Computed values

* ScHg2RbF8 in P-1, no. 2: r2SCAN formation energy from the elements -2.7 eV/atom
* NbAs in Cmcm: r2SCAN formation energy from the elements -0.7 eV/atom